First-principles data

compound, symmetry, method, formation enthalpy [eV per atom]
Ti3Co2Ni2Be5, No. 12, GGA-PBEsol, -0.3
V3AsN, Cmcm, r2SCAN+rVV10, -0.9
SrAgP, No. 189, r²SCAN, -0.8
ThCuAl, No. 186, r²SCAN, -0.3